First-principles data

Formula; Space group; Case; Method; Remark; Result
polar orthorhombic HfO2; Pca2_1; F substitutional on O next to a F substitutional on O, charge -1, spin 1/2, on the O site with 3 Hf at a mean 2.10 Å and the O site with 4 Hf at a mean 2.18 Å, about C1 symmetry, nucleus: Hf with 7 O at 2.03 to 2.27 Å, 5.87 Å from the atom with the most spin; HSE06 hybrid DFT; "hardly checked against measurements for such a metal; this charge is never the stable one; the electron may be partly the host's own; the orbital term is left out, and may be large; the isotropic part lacks core polarization"; "principal ¹⁷⁷Hf hyperfine value (smallest in size) 8.46 MHz; principal ¹⁷⁷Hf hyperfine value (middle in size) 8.83 MHz; principal ¹⁷⁷Hf hyperfine value (largest in size) 9.64 MHz"
SiC; P6_3mc; Ta replacing Si at the C-core Frank partial of vacancy type, 4H polytype, b = 1/4[0001], line direction ⟨11-20⟩, fault plane (0001), lowest-energy core found, one defect every 12.3 Å along the line; r2SCAN meta-GGA; this method missed its lab check in Si; "binding energy to the dislocation (positive if they attract, charge +1) 1.98 eV; binding energy to the dislocation (positive if they attract, charge 0) 2.65 eV"
amorphous In-Ga-Zn oxide (In:Ga:Zn = 10:1:1); -; O atom (bonded to 2 In and 1 Ga at 1.86 to 2.12 Å), defect-free, quenched sample 7; r2SCAN with semicore states; "such values missed their lab check; a learned potential made the glass"; quadrupole coupling C_Q of ¹⁷O 6.04 MHz
BaTiO3-based perovskite alloy with 3 La on the Ba sublattice and 3 Al on the Ti sublattice per 8 formula units; -; one SQS cell, no residual stress, Cm, pseudocubic axes a ≤ b ≤ c, single domain, 0 K, strain held fixed; DFT-LDA; "the same calculation in r2SCAN+rVV10 missed its lab check; functionals disagree over twofold along one direction; the cell is polar, so this may be a frozen ferroelectric's response"; "lowest principal static permittivity 52.8; middle principal static permittivity 130; highest principal static permittivity 147"
AlSb:Zn (F-43m, N_Zn = 2.7×10²⁰ cm⁻³, 1.56% of Al sites); -; periodic doping, neutral charge state, lattice vectors held at pristine r2SCAN+rVV10 values, SOC off; r2SCAN meta-GGA; not checked against measurements; "energy of the conduction valley at L relative to the band edge (undoped host) 0.229 eV; change on doping in the energy of the conduction valley at L relative to the band edge -0.005 eV; energy of the conduction valley at Γ relative to the band edge (undoped host) 0.626 eV; change on doping in the energy of the conduction valley at Γ relative to the band edge -0.005 eV"
CF2CCHC(CF2)OH adsorbed on Al/Cu-terminated θ-CuAl2(101); -; -; r2SCAN+rVV10//rev-vdW-DF2; the same calculation in rev-vdW-DF2 missed its lab check; "adsorption energy (negative if bound) -2.72 eV; formation energy (against H2O(g), CH4(g), HF(g) and H2(g)) 9.66 eV"
Ru substituting for Sc at the coincidence interface of Al3Sc(111) with Ti-terminated TiN(111); -; one solute atom per 0.87 nm², matched at 1:4 surface cells, rotated by 0°, TiN strained by -3.4% and -3.4%; RPBE; "the same calculation in r2SCAN missed its lab check; an idealized interface, with no sites tried inside the TiN; the conductor would break within itself first"; Rice-Wang change in the work of separation per solute atom (negative if embrittling) (solute on the Al3Sc fracture surface) 0.22 eV
hexagonal La2O3; P-3m1; Hf on La's site next to Hf on La's site, charge 0, on the O site with 4 La at 2.37 to 2.45 Å, atom: Hf with 6 O at 2.10 to 2.16 Å, part of the defect; HSE06 ΔSCF on r2SCAN geometries; "such values missed their lab check, which had only other elements; the frozen core may make Hf's shifts 10 to 20% too large"; core-level Hf 4f binding-energy shift (relative to Hf on La's site at charge +1) -0.45 eV